Computed values

[GFN1-xTB (tight binding)] Al₄PAs₃ (space group Cm, No. 8), Cm site ordering, fraction of unlike pairs = 42%: volume = 21.5 Å³ per atom
[PET-OMat-S (machine-learned potential)] Zr₄Bi₅P₃ (space group Pm, No. 6): bulk modulus = 64 GPa
[SevenNet-l3i5 (machine-learned potential)] La₂PbSnO₆ (space group R-3, No. 148) (remark: without LO-TO splitting): top optical phonon = 565 cm⁻¹
[CHGNet 0.3.0 (machine-learned potential)] GaAl₃N₄ (space group P-4m2, No. 115), biaxially strained by -2.4% in the (110) plane: lowest optical phonon at the zone centre (negative if imaginary) = 152.8 cm⁻¹
[DFT-HSE06] CoCO₃ (space group R-3c, No. 167): calculated band gap = 4.59 eV
[DFT-r2SCAN] WPt₃ (space group I4/mmm, No. 139), ε_biax = -2.25% in the (001) plane, all other strains zero: density of states within about 0.2 eV of the Fermi level = 0.575 states/eV per atom, mean Fermi velocity = 5.158 10⁵ m/s, energy relative to the unstrained cell = 34.65 meV/atom, mean in-plane stress, positive in tension = -17.41 GPa
[GFN1-xTB (tight binding)] GaAlP2 (space group Cm), +2% biaxial strain in the (010) plane: volume = 22.5 Å³ per atom
[MACE-MPA-0 (machine-learned potential)] La₂MnSiO₆ (space group P4/mmm, No. 123) (remark: without LO-TO splitting): top optical phonon = 839 cm⁻¹
[SevenNet-l3i5 (machine-learned potential)] W₂GeSiO₈ (space group Imm2, No. 44): volume = 10.7 Å³ per atom
[WC] Ru2Ni5Ge2Si2 (space group P3m1): density of states within about 0.4 eV of the Fermi level = 0.623 states/eV per atom
[DFT-r2SCAN] CrB-type ScSi (space group Cmcm, No. 63): calculated band gap = 0.00 eV [measured: band gap = 0 eV (metallic, no gap)]
[HSE06@PBE] BaSrLaRuO6 (space group R3), -3% biaxial strain in the (0001) plane: calculated band gap = 2.31 eV
[DFT-r2SCAN] CsCl-type RuSi (space group Pm-3m, No. 221): volume = 12.4 Å³ per atom
[SevenNet-l3i5 (machine-learned potential)] TlTaO₄ (space group Cmc2₁, No. 36) (remark: doubtful): volume = 14.4 Å³ per atom
[DFT-r2SCAN] BaNiCr₃O₈ (space group R-3m, No. 166): calculated gap between filled and empty bands at the mesh's k-points, which can be wider than the band gap (0 if under 0.1 eV) = 0.00 eV
[DFT-PBE] TiSnO₄ (space group P-4m2, No. 115): volume = 11.0 Å³ per atom